1. C-on-O substitutional defect near the amorphous SiO2/amorphous InGaZnO4 heterointerface, d_int = 2.5 Å (in a-InGaZnO4, from interface #2): HISS (remark: one site in one model; one charge is only metastable; the glass itself may hold the carrier; includes a wider rearrangement of the stack; an unsure charge correction; the same calculation in HSE06 missed its lab check) transition level above valence band of amorphous InGaZnO4 (+6/+5) 4.47 eV
2. V_O + N near the interface of a-Al2O3 on a-InGaZnO4, d_int = 0.2 Å (in a-InGaZnO4, from interface #1): TASK (remark: one site in one model; a metastable level in HSE06; the glass itself may hold the carrier; the defect moves or rebonds away from this site; includes a wider rearrangement of the stack; its depth differs with its charge; the same calculation in HSE06 missed its lab check) transition level above valence band of amorphous InGaZnO4 (+4/+3) 1.82 eV